First-principles data

Q: What does r²SCAN+rVV10 give for monoclinic Rb<sub>3</sub>PtP<sub>2</sub> (rubidium platinum phosphide) [C2/c, No. 15]?
A: The L* (CIELAB colour) is 58, the CIE 1976 a* coordinate is 1, the colour coordinate b* is -1 and the C* (CIELAB color) is 1.

Q: What does r²SCAN give for tetragonal intermetallic Mg<sub>5</sub>RhAu<sub>4</sub> [P4/mmm, No. 123]?
A: The L* (CIELAB colour) is 92, the CIE 1976 a* coordinate is 0.00, the colour coordinate b* is 4 and the C* (CIELAB color) is 4.

Q: What does r²SCAN give for AuSi [C2/m]?
A: The L* (CIELAB colour) is 75, the CIE 1976 a* coordinate is -1, the colour coordinate b* is -2 and the C* (CIELAB color) is 2.

Q: What does r²SCAN give for hexagonal La<sub>10</sub>Si<sub>8</sub>O<sub>3</sub> [P6/mmm, No. 191]?
A: The L* (CIELAB colour) is 72, the CIE 1976 a* coordinate is 4, the colour coordinate b* is 2 and the C* (CIELAB color) is 4.

Task: estimate the r²SCAN+rVV10 result for monoclinic Sc<sub>3</sub>Bi<sub>2</sub>Se (scandium bismuth selenide) [C2/m, No. 12].
Answer: L* (CIELAB colour) 70, CIE 1976 a* coordinate -1, colour coordinate b* -2 and C* (CIELAB color) 2

Task: estimate the r²SCAN result for orthorhombic BaNiAs<sub>2</sub> (barium nickel arsenide) [Cmcm, No. 63].
Answer: L* (CIELAB colour) 71, CIE 1976 a* coordinate 3, colour coordinate b* 6 and C* (CIELAB color) 7

Task: estimate the r²SCAN result for orthorhombic intermetallic TaAg<sub>2</sub>Au<sub>8</sub> [Immm, No. 71].
Answer: L* (CIELAB colour) 83, CIE 1976 a* coordinate -1, colour coordinate b* 0.00 and C* (CIELAB color) 1

Q: What does r²SCAN+rVV10 give for triclinic C<sub>20</sub>H<sub>20</sub>F<sub>6</sub>O<sub>4</sub>PS<sub>8</sub> [P-1, No. 2]?
A: The L* (CIELAB colour) is 39, the CIE 1976 a* coordinate is -1, the colour coordinate b* is -13 and the C* (CIELAB color) is 13.

Q: What does r²SCAN give for tetragonal intermetallic LaMg<sub>2</sub>Sn [P4/mmm, No. 123]?
A: The L* (CIELAB colour) is 83, the CIE 1976 a* coordinate is -3, the colour coordinate b* is 6 and the C* (CIELAB color) is 7.

Task: estimate the r²SCAN result for HoNi4Au [F-43m].
Answer: L* (CIELAB colour) 84, CIE 1976 a* coordinate -2, colour coordinate b* 7 and C* (CIELAB color) 7

Task: estimate the r²SCAN result for monoclinic intermetallic NiCu<sub>4</sub>Zn<sub>3</sub> [C2/m, No. 12].
Answer: L* (CIELAB colour) 87, CIE 1976 a* coordinate -1, colour coordinate b* 5 and C* (CIELAB color) 6

Task: estimate the r²SCAN result for Hf5ZrIn6 [Cmmm].
Answer: L* (CIELAB colour) 75, CIE 1976 a* coordinate 1, colour coordinate b* 3 and C* (CIELAB color) 3

Task: estimate the r²SCAN result for L12 PdCu<sub>3</sub> [Pm-3m, No. 221].
Answer: L* (CIELAB colour) 83, CIE 1976 a* coordinate 1, colour coordinate b* 8 and C* (CIELAB color) 8

Q: What does r²SCAN give for orthorhombic AuRhSnS<sub>3</sub> (gold rhodium tin sulfide) [Cmcm, No. 63]?
A: The L* (CIELAB colour) is 70, the CIE 1976 a* coordinate is 2, the colour coordinate b* is 3 and the C* (CIELAB color) is 4.

Q: What does r²SCAN give for orthorhombic Y<sub>6</sub>ZnS<sub>4</sub> (yttrium zinc sulfide) [Cmcm, No. 63]?
A: The L* (CIELAB colour) is 76, the CIE 1976 a* coordinate is 3, the colour coordinate b* is 19 and the C* (CIELAB color) is 19.

Task: estimate the r²SCAN result for tetragonal ordered TiIn<sub>0.5</sub>Ga<sub>0.5</sub> [P4/mmm, No. 123].
Answer: L* (CIELAB colour) 75, CIE 1976 a* coordinate -1, colour coordinate b* 3 and C* (CIELAB color) 3